{"compound": "Al4 Co2 Ta1 Ti1", "space_group": "Pmm2, No. 25", "system": "-0.75% (010) biaxial strain", "method": "DFT (r2SCAN)", "D(E) averaged from about 0.2 eV below to about 0.2 eV above E_F [states/eV per atom]": 0.328, "energy relative to the unstrained structure [meV atom⁻¹]": 1.703, "mean in-plane normal stress in the tension-positive convention [GPa]": -2.505}